When a Pt interstitial in tetragonal perovskite BaO3Ti is calculated with DD-RSH-CAM (remark: the perfect host is probably unstable at 0 K), the closest platinum–oxygen distance, charge state +4 is 1.89 Å, the closest platinum–oxygen distance, charge state +3 is 1.90 Å and the closest platinum–oxygen distance, charge state +2 is 2.00 Å.